First-principles data

Crystal; Symmetry; Case; Theory; Formation energy [eV per atom]
CdZn3SeSTe2; P3m1; 1 + 1 superlattice; optB86b-vdW; -0.49